r2SCAN+rVV10 run on CaAg2Bi2 in Cmcm, orthorhombic finished: mean Bader charge on calcium atoms = 1.37 e, mean Bader charge on silver atoms = -0.17 e, mean Bader charge on bismuth atoms = -0.51 e
DFT (r2SCAN) run on V5WMo6 in Immm, orthorhombic finished: mean Bader charge on vanadium atoms = 0.68 e, mean Bader charge on tungsten atoms = -0.34 e, mean Bader charge on molybdenum atoms = -0.51 e
r2SCAN+U run on Mn2O3F in C2, monoclinic finished: mean Bader charge on manganese atoms = 1.99 e, mean Bader charge on oxygen atoms = -1.08 e, mean Bader charge on fluorine atoms = -0.75 e
DFT (r2SCAN) run on Li3TbSc2Se6 in C2/m, monoclinic finished: mean Bader charge on lithium atoms = 0.91 e, mean Bader charge on terbium atoms = 1.87 e, mean Bader charge on scandium atoms = 1.82 e, mean Bader charge on selenium atoms = -1.37 e
DFT (r2SCAN) run on MgInAlF6 in P312, trigonal finished: mean Bader charge on magnesium atoms = 1.79 e, mean Bader charge on indium atoms = 0.98 e, mean Bader charge on aluminum atoms = 2.63 e, mean Bader charge on fluorine atoms = -0.90 e
DFT (r2SCAN) run on Hf2MnCo5B2 in P4/mbm, tetragonal finished: mean Bader charge on hafnium atoms = 1.66 e, mean Bader charge on manganese atoms = 0.43 e, mean Bader charge on cobalt atoms = -0.49 e, mean Bader charge on boron atoms = -0.64 e
DFT (r2SCAN) run on ScRh3Si2 in Imma, orthorhombic finished: mean Bader charge on scandium atoms = 1.70 e, mean Bader charge on rhodium atoms = -1.00 e, mean Bader charge on silicon atoms = 0.65 e
DFT (r2SCAN) run on HfZrPd6 in P6_3/mmc, hexagonal finished: mean Bader charge on hafnium atoms = 1.84 e, mean Bader charge on zirconium atoms = 1.84 e, mean Bader charge on palladium atoms = -0.61 e
r2SCAN+rVV10 run on C12H8AgN2O4 in P2_1/c, monoclinic finished: mean Bader charge on silver atoms = 0.98 e, mean Bader charge on carbon atoms = 0.46 e, mean Bader charge on oxygen atoms = -1.21 e, mean Bader charge on nitrogen atoms = -1.30 e, mean Bader charge on hydrogen atoms = 0.12 e
DFT (r2SCAN) run on Ba7H12At2 in P-6, hexagonal finished: mean Bader charge on barium atoms = 1.44 e, mean Bader charge on hydrogen atoms = -0.72 e, mean Bader charge on astatine atoms = -0.71 e
DFT (r2SCAN) run on Sr3Pd2Au in Cmmm, orthorhombic finished: mean Bader charge on strontium atoms = 1.32 e, mean Bader charge on palladium atoms = -1.35 e, mean Bader charge on gold atoms = -1.27 e
r2SCAN+rVV10 run on pilsenite (Bi4Te3) in R-3m, rhombohedral finished: mean Bader charge on bismuth atoms = 0.40 e, mean Bader charge on tellurium atoms = -0.53 e
r2SCAN+rVV10 run on NaSc5Te8 in C2/m, monoclinic finished: mean Bader charge on sodium atoms = 0.91 e, mean Bader charge on scandium atoms = 1.68 e, mean Bader charge on tellurium atoms = -1.17 e
DFT (r2SCAN) run on ZnMnSnSe4 in Imma finished: mean Bader charge on zinc atoms = 0.84 e, mean Bader charge on manganese atoms = 1.20 e, mean Bader charge on tin atoms = 1.35 e, mean Bader charge on selenium atoms = -0.85 e
DFT (r2SCAN) run on Rh3Ga in Pmmn, orthorhombic finished: mean Bader charge on rhodium atoms = -0.22 e, mean Bader charge on gallium atoms = 0.65 e
r2SCAN+rVV10 run on C16H12ClNO2S in Cc, monoclinic finished: mean Bader charge on carbon atoms = 0.15 e, mean Bader charge on hydrogen atoms = 0.11 e, mean Bader charge on oxygen atoms = -1.17 e, mean Bader charge on nitrogen atoms = -1.29 e, mean Bader charge on sulfur atoms = 0.20 e, mean Bader charge on chlorine atoms = -0.23 e
DFT (r2SCAN) run on LaAlH6 in R-3m, rhombohedral finished: mean Bader charge on lanthanum atoms = 1.91 e, mean Bader charge on aluminum atoms = 2.36 e, mean Bader charge on hydrogen atoms = -0.71 e
DFT (r2SCAN) run on CaRu2Al10 in Cmcm finished: mean Bader charge on calcium atoms = 1.32 e, mean Bader charge on ruthenium atoms = -5.21 e, mean Bader charge on aluminum atoms = 0.91 e
DFT (r2SCAN) run on Ni2Pd2Pt5 in C2/m, monoclinic finished: mean Bader charge on nickel atoms = 0.51 e, mean Bader charge on palladium atoms = 0.02 e, mean Bader charge on platinum atoms = -0.21 e
DFT (r2SCAN) run on MgCu in R-3m, rhombohedral finished: mean Bader charge on magnesium atoms = 1.48 e, mean Bader charge on copper atoms = -1.48 e
DFT (r2SCAN) run on NaYO2 in C2/c finished: mean Bader charge on sodium atoms = 0.86 e, mean Bader charge on yttrium atoms = 2.16 e, mean Bader charge on oxygen atoms = -1.51 e
r2SCAN+rVV10 run on CeAuBi2 in P4/nmm, tetragonal finished: mean Bader charge on cerium atoms = 1.47 e, mean Bader charge on gold atoms = -0.73 e, mean Bader charge on bismuth atoms = -0.37 e
r2SCAN+rVV10 run on LiTlThTe3 in Cmcm, orthorhombic finished: mean Bader charge on lithium atoms = 0.87 e, mean Bader charge on thallium atoms = 0.55 e, mean Bader charge on thorium atoms = 2.03 e, mean Bader charge on tellurium atoms = -1.15 e
r2SCAN+rVV10 run on C16H11CdIN2O in P-1, triclinic finished: mean Bader charge on nitrogen atoms = -1.34 e, mean Bader charge on hydrogen atoms = 0.07 e, mean Bader charge on cadmium atoms = 1.17 e, mean Bader charge on carbon atoms = 0.16 e, mean Bader charge on oxygen atoms = -1.25 e, mean Bader charge on iodine atoms = -0.55 e